Crystal  Space group  Method  Result
Ta2W2O11  R-3m  r²SCAN+rVV10  B/G ratio 2.25; compressional wave velocity 3.80 km/s; speed of sound (transverse waves) 2.01 km/s; mean sound velocity vm 2.24 km/s; Debye temp. 269 K; minimum lattice thermal conductivity κ_min 0.71 W/m-K
Zr11Rh4In9  Cmmm  r2SCAN  saturation magnetisation μ_0M_s 0.023 T; degree of spin polarisation at the Fermi energy 10 %
Ti4Mn3Ga  Pmmm  r2SCAN  interband ε2 averaged over 800–2500 nm 40
PtCrPaO6  P-31c  r2SCAN  mean atomic volume 12 Å3/atom
HfNiPdAl  P63mc  r2SCAN  average Bader charge of Hf 1.75 e; average Bader charge of Ni -1.46 e; average Bader charge of Pd -1.90 e; average Bader charge of Al 1.61 e
KSr4Sb3O12  Im-3m  r2SCAN  me* 0.41 m0
K2ZrI4Cl2  C2/m  r²SCAN+rVV10  K 3p orbital occupancy per atom 6.0; DOS-weighted average of E − E_VBM over occupied K 3p states -13.14 eV; Zr 4d orbital occupancy per atom 2.5; I 5p orbital occupancy per atom 5.4; DOS-weighted average of E − E_VBM over occupied I 5p states -1.46 eV; Cl 3p orbital occupancy per atom 5.5
Ba3Al2Se6  C2/c  r²SCAN+rVV10  mean Bader atomic volume of barium 28.2 Å3; mean Bader atomic volume of aluminum 5.9 Å3; mean Bader atomic volume of selenium 39.0 Å3